Calculated properties

With OFR2, we obtain for the point defect Cu_{Co} in inverse Heusler CoFe2Ge (25% Cu) a density of states within about 0.4 eV of the Fermi level of 0.494 states/eV per atom, a spin polarisation near the Fermi level of -4.14 %, a net spin moment of the cell of 20.87 μB and a largest spin moment on one atom of 2.653 μB.
Calculations on the neutral point defect Ta_{i} in Ta3HfC2 in P63/mmc (48-atom cell) with DFT (r2SCAN) yield a density of states within about 0.4 eV of the Fermi level of 0.489 states/eV per atom.
Calculations on NbWMo2Te8 in Pm with HSE06+D3(BJ) yield a density of states within about 0.4 eV of the Fermi level of 0.242 states/eV per atom.
With HISS, we obtain for the neutral point defect V_{Mo} in Mo3Ti3Ge2Si in P31m (27-atom cell) a density of states within about 0.4 eV of the Fermi level of 0.426 states/eV per atom.
With DFT-PBEsol, we obtain for Ni2Hf3Ge3 in Cmcm a density of states within about 0.4 eV of the Fermi level of 0.536 states/eV per atom, a shear modulus (Hill average) of 86.27 GPa, a Young's modulus (Hill average) of 221.0 GPa and a Poisson's ratio (Hill average) of 0.281.
With v2-sregTM, we obtain for the point defect Mn_{Ti} in GaTi2N in P63/mmc (1 in 16) a density of states within about 0.4 eV of the Fermi level of 0.441 states/eV per atom, a spin polarisation near the Fermi level of 2.20 %, a net spin moment of the cell of 3.391 μB and a largest spin moment on one atom of 3.202 μB.
With DFT (r2SCAN), we obtain for the neutral point defect V_{Ag} (site 4 of 4) in InCuAg4 in P3m1 (24-atom cell) a density of states within about 0.4 eV of the Fermi level of 0.278 states/eV per atom.
With TASK, we obtain for the point defect Zr_{Fe} (4-fold site) in Fe3O4 (triiron tetraoxide) in Fd-3m (4.17% Zr) a density of states within about 0.4 eV of the Fermi level of 0.483 states/eV per atom, a spin polarisation near the Fermi level of -100 %, a net spin moment of the cell of 106 μB and a largest spin moment on one atom of 4.222 μB.
Calculations on Mo3Ta4 in I4/mmm with N12 yield a density of states within about 0.4 eV of the Fermi level of 0.925 states/eV per atom.
Calculations on the point defect Cl_{Se} (site 1 of 2) in 3R-niobium(IV) selenide in R3m (1 in 32) with r2SCAN+SOC (remark: doubtful: the cells may differ in a second way, such as a distortion that only some of them made, so their differences needn't come from the stated change) yield a density of states within about 0.4 eV of the Fermi level of 0.607 states/eV per atom.
Calculations on the point defect Hf_{Ti} in Nb3Ti2Ge3 in P63/mcm (1 in 8) with HISS yield a density of states within about 0.4 eV of the Fermi level of 0.618 states/eV per atom.
With DFT-PBEsol, we obtain for Bi substituting for Al in Cu3Al in Pmmn (1 in 8) a density of states within about 0.4 eV of the Fermi level of 0.304 states/eV per atom.